With r2SCAN+rVV10, we obtain for the etch step (*N)TiF3 + HCl(g) → *NH + TiClF3(g) (HCl breaking the last Ti-N back bond; once the site has reacted with 2 HF; Ti in place of the reacting Si atom; the site also has a dative bond to *NH; the site also has a dative bond to *NH2) on β-Si3N4(0001) with 6.0 NH2 and 6.0 NH per nm² (1.50 nm² cell) (remark: the reference surface relaxed to a lower form) a top of the slab's occupied states relative to vacuum at the end of the step, with any evolved gas removed of -4.25 eV, a lowest unoccupied energy level of the slab relative to vacuum after the reaction step and removal of any gaseous product of -0.56 eV and a change in supercell dipole along the outward surface normal, from the pre-reaction surface to the post-reaction surface free of gaseous products of 0.47 e Å.
With r2SCAN+rVV10, we obtain for the etch step *Ga + *NH2 + HF(g) + HF(g) → *Ga-F + HF(g) + NH3(g) (HF turning NH2 into NH3, with a second HF as the proton's relay) on GaN(10-10) surface with one NH2 on every surface Ga atom and one H on every surface N atom (supercell cross-section 0.99 nm²) a slab valence band maximum (VBM) including surface states, relative to vacuum, before reaction of -5.09 eV, an energy of the lowest unoccupied state of the initial slab, referenced to vacuum of -2.53 eV, a top of the slab's occupied states relative to vacuum at the end of the step, with any evolved gas removed of -5.39 eV and a lowest unoccupied energy level of the slab relative to vacuum after the reaction step and removal of any gaseous product of -2.83 eV.
With r2SCAN+rVV10, we obtain for the reaction O-H* + ZrCl4 → O-ZrCl3* + HCl (first ligand exchange) on hydroxylated bixbyite In2O3(111) bearing 3.4 bridging OH groups per nm² (slab area 1.78 nm² per cell) a highest occupied orbital energy E_HOMO of the unreacted slab (vacuum level at zero) of -5.77 eV, an E_LUMO of the slab vs. vacuum (before the step) of -4.03 eV, a top of the slab's occupied states referenced to vacuum after the step once any gaseous product has left of -6.53 eV and a slab LUMO energy relative to vacuum after the reaction step (any gaseous product removed) of -4.83 eV.
Calculations on the etch step (*Ge)2(*GeH)SiH + H2O2(g) → (*Ge)(*GeH)SiH(OH) + *Ge(OH) (H2O2 breaking the Si-Ge back bond) on Si0.5Ge0.5(100)-(2×1), with one H on each dimer atom (at the Si that starts bonded to H at 1.49, Ge at 2.38, Ge at 2.39 and Ge at 2.45 Å, whose 2.39 Å bond breaks, 1.22 nm² cell) with r2SCAN+rVV10 (remark: its k-points omit Γ, so the gap may be too wide; one random arrangement of the alloy) yield a slab valence band maximum (VBM) including surface states, relative to vacuum, before reaction of -5.06 eV, an energy of the lowest unoccupied state of the initial slab, referenced to vacuum of -3.38 eV, a top of the slab's occupied states relative to vacuum at the end of the step, with any evolved gas removed of -4.99 eV and a lowest unoccupied energy level of the slab relative to vacuum after the reaction step and removal of any gaseous product of -3.21 eV.
Calculations on the etch step *SnF2 + *O + HF(g) + HF(g) → *SnF2-F + *O-H + HF(g) (HF splitting its H-F bond over SnF2 and O, with a second HF as the proton's relay) on fluorinated rutile SnO2(110) with 4.7 terminal and 4.7 bridging F per nm² (Sn site with starting neighbours O 2.02, O 2.02, O 2.03, O 2.03, F 2.08, F 2.08 Å, cell area 1.29 nm²) with r2SCAN+rVV10 (remark: sensitive to the slab's thickness) yield a slab valence band maximum (VBM) including surface states, relative to vacuum, before reaction of -9.97 eV, an energy of the lowest unoccupied state of the initial slab, referenced to vacuum of -7.81 eV and an outward dipole moment of the cell at the TS relative to the unreacted surface of -0.02 e Å.
Calculations on the etch step (*Si)(*SiH)2SiH + I(g) → (*Si)(*SiH)2Si• + HI(g) (I• taking H) on Si(110) with a single hydrogen atom chemisorbed on each first-layer silicon atom (supercell cross-section 1.25 nm²) with r2SCAN+rVV10 (remark: its k-points omit Γ, so the gap may be too wide) yield a slab valence band maximum (VBM) including surface states, relative to vacuum, before reaction of -5.31 eV, an energy of the lowest unoccupied state of the initial slab, referenced to vacuum of -3.23 eV, a top of the slab's occupied states relative to vacuum at the end of the step, with any evolved gas removed of -5.07 eV and a lowest unoccupied energy level of the slab relative to vacuum after the reaction step and removal of any gaseous product of -3.86 eV.
With r2SCAN+rVV10, we obtain for the reaction O-H* + O-WF5* → (O)2WF4* + HF (later ligand exchange; following O-H* + WF6 → O-WF5* + HF; the grafted W is bonded to two O of the surface) on hydroxylated monoclinic HfO2(-111), with 2.3 terminal OH and 2.3 bridging OH per nm² (slab area 1.31 nm² per cell) a highest occupied orbital energy E_HOMO of the unreacted slab (vacuum level at zero) of -7.81 eV, an E_LUMO of the slab vs. vacuum (before the step) of -4.00 eV and an outward dipole moment of the cell at the transition state relative to the unreacted surface of 0.12 e Å.
Calculations on the reaction O-H* + O-Ta(OH)4* → (O)2Ta(OH)3* + H2O (condensation; following O-H* + TaCl5 → O-TaCl4* + HCl and then O-TaCl4* + H2O → O-TaCl3(OH)* + HCl and then O-TaCl3(OH)* + H2O → O-TaCl2(OH)2* + HCl and then O-TaCl2(OH)2* + H2O → O-TaCl(OH)3* + HCl and then O-TaCl(OH)3* + H2O → O-Ta(OH)4* + HCl; the grafted Ta is bonded to one O and two OH of the surface) on hydroxylated α-phase Al2O3(0001) at 15.3 bridging OH per nm² (slab area 1.37 nm² per cell) with r2SCAN+rVV10 yield a highest occupied orbital energy E_HOMO of the unreacted slab (vacuum level at zero) of -6.11 eV, an E_LUMO of the slab vs. vacuum (before the step) of -1.14 eV and an outward dipole moment of the cell at the transition state relative to the unreacted surface of -0.12 e Å.